Task: estimate the r2SCAN result for Co_i in zircon-type HfSiO4 (remark: a lower state may be missing).
Answer: Co local moment for q = 0 (PAW sphere) 1.20 μ_B